An O atom (neighbours Ga at 1.81 Å (which has 4 O), Zn at 1.92 Å (4 O), In at 2.17 Å (4 O); 3.32 Å from the defect) at an O vacancy (charge 0; the missing O was bonded to 2 In and 1 Ga; nearest metals In at 1.5 Å, Ga at 1.7 Å, In at 2.5 Å, Zn at 3.2 Å and In at 3.5 Å) in low-density amorphous InGaZnO₄ (5.53 g/cm³) was studied in r2SCAN with a full core hole (remark: such values missed their lab check; a learned potential made the glass), where its O K-edge XANES onset shift (same atom, with defect minus without) equals -0.14 eV and its O K-edge absorption centroid shift relative to the same atom without the defect equals -0.16 eV.